DFT results

We ran r2SCAN on interstitial N (N$_{i}$) in 3C-silicon carbide (in the lowest form on its migration path) (remark: a rival form or path lies close; not checked against measurements) and found that its lowest eigenvalue of the elastic dipole tensor in charge state 0 (positive for lattice expansion) is 8.7 eV, its median of the three elastic dipole tensor eigenvalues for the defect with charge 0 (positive when the crystal tends to expand) is 12.1 eV and its highest principal component of the elastic dipole tensor, P$_{max}$ (charge state 0, positive for expansion of the host) is 28.2 eV.
When C on O's site next to F on O's site in HfO2 (Pca21) (in its lowest form at each charge) is calculated with DD-r²SCAN (remark: not checked against measurements), the minimum eigenvalue of the elastic dipole tensor P(q = +1), electron chemical potential at the VBM (positive for a defect that expands the host) is 3.2 eV, the median eigenvalue of P$_{ij}$ for q = +1 and E$_{F}$ = E$_{v}$ (positive = lattice expansion) is 11.1 eV and the highest elastic dipole principal value for the defect with charge +1, Fermi level at the top of the valence band (expansion positive) is 15.9 eV.